Calculated properties

PtCdF$_6$ (R$\bar{3}$) by HLE17 -> calculated E$_g$ (direct) 2.686 eV
Sn$_6$SiO$_8$ (F$\bar{4}$3m), at 5 gigapascals by r2SCAN+rVV10 -> calculated E$_g$ (direct) 1.529 eV
Al$_3$NP$_2$ (P$\bar{4}$m2), +3% uniaxial deformation along [001] by DFT-HSE06 -> calculated E$_g$ (direct) 0.984 eV
Sc$_2$AlN$_3$ (I4/mmm), +2.25% uniaxial deformation along [001] by GW (G₀W₀@r2SCAN) -> calculated E$_g$ (direct) 1.591 eV